Calculated properties

At the transition-state theory with Eckart tunneling on r²SCAN-D4//ωB97X-D3(BJ) level, the homogeneous gas reaction CoCl2 + SiF2 → Co(SiClF2)Cl (bond insertion) (remark: the same calculation in ωB97M-V missed its lab check on rates; in ωB97M-V at 300 °C it's limited by collisions, so only an upper bound; overstated, as the saddle lies below the reactants; may be far slower at low pressure) shows a log10(k_∞/cm³ molecule⁻¹ s⁻¹) at 100 °C of -9.5, a log10(k_∞/cm³ molecule⁻¹ s⁻¹) at 200 °C of -9.4, a log10(k_∞/cm³ molecule⁻¹ s⁻¹) at 300 °C of -9.4 and a log10(k_∞/cm³ molecule⁻¹ s⁻¹) at 400 °C of -9.3.
According to transition-state theory with Eckart tunneling on PBE0-D3(BJ)//ωB97X-D3(BJ), the metathesis reaction Ta(CH3O)2(CH3)3 + Al(CH3)3 → Ta(CH3O)(CH3)4 + Al(CH3O)(CH3)2 in the gas phase (remark: not checked against measurements) has a log10(k_∞/cm³ molecule⁻¹ s⁻¹) at 100 °C of -18.3, a log10(k_∞/cm³ molecule⁻¹ s⁻¹) at 200 °C of -17.4, a log10(k_∞/cm³ molecule⁻¹ s⁻¹) at 300 °C of -16.8 and a log10(k_∞/cm³ molecule⁻¹ s⁻¹) at 400 °C of -16.4.
At the transition-state theory with Eckart tunneling on ωB97M-V//ωB97X-D3(BJ) level, the gas-phase insertion SiH(N(CH3)2)3 + GeH2 → CH3N(CH3)Si(GeH3)(N(CH3)2)N(CH3)CH3 (remark: this method missed its lab check on rates; overstated, as the saddle lies below the reactants; may be far slower at low pressure) shows a log10(k_∞/cm³ molecule⁻¹ s⁻¹) at 100 °C of -10.6, a log10(k_∞/cm³ molecule⁻¹ s⁻¹) at 200 °C of -11.5, a log10(k_∞/cm³ molecule⁻¹ s⁻¹) at 300 °C of -12.0 and a log10(k_∞/cm³ molecule⁻¹ s⁻¹) at 400 °C of -12.3.
At the transition-state theory with Eckart tunneling on PBE0-D3(BJ)//ωB97X-D3(BJ) level, the gas-phase abstraction Cu(P(CH3)3)(acac) + NH2 → Cu(CH3C(O)CHC(CH2)O)(P(CH3)3) + NH3 (acac: acetylacetonate) (remark: not checked against measurements) shows a log10(k_∞/cm³ molecule⁻¹ s⁻¹) at 100 °C of -14.5, a log10(k_∞/cm³ molecule⁻¹ s⁻¹) at 200 °C of -14.2, a log10(k_∞/cm³ molecule⁻¹ s⁻¹) at 300 °C of -14.1 and a log10(k_∞/cm³ molecule⁻¹ s⁻¹) at 400 °C of -13.9.
At the transition-state theory with Eckart tunneling on CCSD(T)//ωB97X-D3(BJ) level, the reaction of Ni(CH2CHCH2)2 with HBr to form Ni(CH2CHCH2)Br and CH3CHCH2 in the gas phase (remark: the same calculation in ωB97M-V missed its lab check on rates; a large T1 diagnostic; its basis overbinds saddles with such heavy atoms, so the barrier is probably too low) shows a log10(k_∞/cm³ molecule⁻¹ s⁻¹) at 100 °C of -15.2, a log10(k_∞/cm³ molecule⁻¹ s⁻¹) at 200 °C of -14.8, a log10(k_∞/cm³ molecule⁻¹ s⁻¹) at 300 °C of -14.4 and a log10(k_∞/cm³ molecule⁻¹ s⁻¹) at 400 °C of -14.2.
According to transition-state theory with Eckart tunneling on PBE0-D3(BJ)//ωB97X-D3(BJ), the metathesis reaction RhCl(PF3)2 + SiH2I2 → RhI(PF3)2 + SiH2ClI in the gas phase (remark: not checked against measurements; overstated, as the saddle lies below the reactants) has a log10(k_∞/cm³ molecule⁻¹ s⁻¹) at 100 °C of -9.7, a log10(k_∞/cm³ molecule⁻¹ s⁻¹) at 200 °C of -9.9, a log10(k_∞/cm³ molecule⁻¹ s⁻¹) at 300 °C of -10.6 and a log10(k_∞/cm³ molecule⁻¹ s⁻¹) at 400 °C of -11.4.
At the transition-state theory with Eckart tunneling on CCSD(T)//ωB97X-D3(BJ) level, the reaction of PtClF(CO)2 with HF to form PtF2(CO)2 and HCl in the gas phase (remark: the same calculation in ωB97M-V missed its lab check on rates; its basis overbinds saddles with such heavy atoms, so the barrier is probably too low) shows a log10(k_∞/cm³ molecule⁻¹ s⁻¹) at 100 °C of -26.5, a log10(k_∞/cm³ molecule⁻¹ s⁻¹) at 200 °C of -23.7, a log10(k_∞/cm³ molecule⁻¹ s⁻¹) at 300 °C of -21.9 and a log10(k_∞/cm³ molecule⁻¹ s⁻¹) at 400 °C of -20.6.
At the transition-state theory with Eckart tunneling on PW6B95-D3(BJ)//ωB97X-D3(BJ) level, the reaction SnCl2(g) + Si2Cl6(g) → Sn(SiCl3)Cl(g) + SiCl4(g) (remark: not checked against measurements) shows a log10(k_∞/cm³ molecule⁻¹ s⁻¹) at 100 °C of -31.2, a log10(k_∞/cm³ molecule⁻¹ s⁻¹) at 200 °C of -27.9, a log10(k_∞/cm³ molecule⁻¹ s⁻¹) at 300 °C of -25.7 and a log10(k_∞/cm³ molecule⁻¹ s⁻¹) at 400 °C of -24.2.
According to transition-state theory with Eckart tunneling on PW6B95-D3(BJ)//ωB97X-D3(BJ), the gas-phase protolysis Mo((CH3)3CN)2(N(CH3)2)2 + N2H4 → Mo((CH3)3CN)2(N(CH3)2)(NH2NH) + HN(CH3)2 (remark: the same calculation in ωB97M-V missed its lab check on rates) has a log10(k_∞/cm³ molecule⁻¹ s⁻¹) at 100 °C of -22.4, a log10(k_∞/cm³ molecule⁻¹ s⁻¹) at 200 °C of -21.1, a log10(k_∞/cm³ molecule⁻¹ s⁻¹) at 300 °C of -20.1 and a log10(k_∞/cm³ molecule⁻¹ s⁻¹) at 400 °C of -19.4.
At the transition-state theory with Eckart tunneling on ωB97M-V//ωB97X-D3(BJ) level, the reaction SiBr4(g) + Si2Cl6(g) → SiBr3SiCl3(g) + SiBrCl3(g) (remark: not checked against measurements) shows a log10(k_∞/cm³ molecule⁻¹ s⁻¹) at 100 °C of -60.0, a log10(k_∞/cm³ molecule⁻¹ s⁻¹) at 200 °C of -50.6, a log10(k_∞/cm³ molecule⁻¹ s⁻¹) at 300 °C of -44.4 and a log10(k_∞/cm³ molecule⁻¹ s⁻¹) at 400 °C of -40.1.
According to transition-state theory with Eckart tunneling on r²SCAN-D4//ωB97X-D3(BJ), the reaction of Ni(CH2CHCH2)2 with CH3CH2OH to form Ni(CH2CHCH2)(CH3CH2O) and CH3CHCH2 in the gas phase (remark: the same calculation in ωB97M-V missed its lab check on rates) has a log10(k_∞/cm³ molecule⁻¹ s⁻¹) at 100 °C of -19.1, a log10(k_∞/cm³ molecule⁻¹ s⁻¹) at 200 °C of -18.2, a log10(k_∞/cm³ molecule⁻¹ s⁻¹) at 300 °C of -17.6 and a log10(k_∞/cm³ molecule⁻¹ s⁻¹) at 400 °C of -17.1.
According to transition-state theory with Eckart tunneling on PW6B95-D3(BJ)//ωB97X-D3(BJ), the gas-phase protolysis MgCp2 + N2H4 → Mg(NH2NH)Cp + CpH (remark: the same calculation in ωB97M-V missed its lab check on rates) has a log10(k_∞/cm³ molecule⁻¹ s⁻¹) at 100 °C of -23.9, a log10(k_∞/cm³ molecule⁻¹ s⁻¹) at 200 °C of -21.7, a log10(k_∞/cm³ molecule⁻¹ s⁻¹) at 300 °C of -20.2 and a log10(k_∞/cm³ molecule⁻¹ s⁻¹) at 400 °C of -19.1.
At the transition-state theory with Eckart tunneling on PW6B95-D3(BJ)//ωB97X-D3(BJ) level, the gas-phase abstraction Ir(Me-amd)(CO)2 + NH2 → Ir(CH3NC(CH2)NCH3)(CO)2 + NH3 (Me-amd: N,N'-dimethylacetamidinate) (remark: not checked against measurements) shows a log10(k_∞/cm³ molecule⁻¹ s⁻¹) at 100 °C of -15.8, a log10(k_∞/cm³ molecule⁻¹ s⁻¹) at 200 °C of -15.4, a log10(k_∞/cm³ molecule⁻¹ s⁻¹) at 300 °C of -15.0 and a log10(k_∞/cm³ molecule⁻¹ s⁻¹) at 400 °C of -14.7.
At the transition-state theory with Eckart tunneling on PW6B95-D3(BJ)//ωB97X-D3(BJ) level, the homogeneous gas reaction SiCl4 + SiHCl → SiHCl2SiCl3 (bond insertion) (remark: the same calculation in ωB97M-V missed its lab check on rates; may be far slower at low pressure) shows a log10(k_∞/cm³ molecule⁻¹ s⁻¹) at 100 °C of -15.1, a log10(k_∞/cm³ molecule⁻¹ s⁻¹) at 200 °C of -14.9, a log10(k_∞/cm³ molecule⁻¹ s⁻¹) at 300 °C of -14.7 and a log10(k_∞/cm³ molecule⁻¹ s⁻¹) at 400 °C of -14.6.
According to transition-state theory with Eckart tunneling on ωB97M-V//ωB97X-D3(BJ), the gas-phase ligand exchange Mo((CH3)3CN)2(N(CH3)2)2 + SiH2Cl2 → Mo((CH3)3CN)2(N(CH3)2)Cl + SiH2ClN(CH3)2 (remark: not checked against measurements; overstated, as the saddle lies below the reactants) has a log10(k_∞/cm³ molecule⁻¹ s⁻¹) at 100 °C of -17.8, a log10(k_∞/cm³ molecule⁻¹ s⁻¹) at 200 °C of -17.8, a log10(k_∞/cm³ molecule⁻¹ s⁻¹) at 300 °C of -17.7 and a log10(k_∞/cm³ molecule⁻¹ s⁻¹) at 400 °C of -17.6.
At the transition-state theory with Eckart tunneling on CCSD(T)//ωB97X-D3(BJ) level, the gas-phase addition RuO4 + GeH4 → RuO2(GeH3O)(OH) (remark: not checked against measurements; may be far slower at low pressure; its basis overbinds saddles with such heavy atoms, so the barrier is probably too low) shows a log10(k_∞/cm³ molecule⁻¹ s⁻¹) at 100 °C of -16.3, a log10(k_∞/cm³ molecule⁻¹ s⁻¹) at 200 °C of -15.5, a log10(k_∞/cm³ molecule⁻¹ s⁻¹) at 300 °C of -14.9 and a log10(k_∞/cm³ molecule⁻¹ s⁻¹) at 400 °C of -14.4.